Simulation summary

When neutral antisite aluminum on the indium sublattice ($\mathrm{Al_{In}}$) in ScInAl$_2$N$_4$ in P2/m, monoclinic (32 atoms per supercell, pure elements as reference) is calculated with PET-OMAD-S (machine-learned potential), the formation energy is -3.03 eV. We ran DFT (PBE) on a (010) film of HfTiSi$_2$ (ca. 10 Å thick, in the ordered crystal's own setting, outermost Hf sites occupied by Nb) and found that its total magnetic moment per atom is 0.06 Bohr magnetons per atom. We ran DFT (PBE) on the (10-10) surface of SiPb in P63mc (7.7 Å film) and found that its average DOS within approximately ±0.2 eV of the Fermi level is 0.128 states/eV per atom. When a neutral missing silicon atom ($\mathrm{V_{Si}}$) (site 3 of 9) in GeSi$_3$ in Pm, monoclinic (24 atoms per supercell) is calculated with DFT (PBE), the calculated HOMO-LUMO gap is 0.000 eV.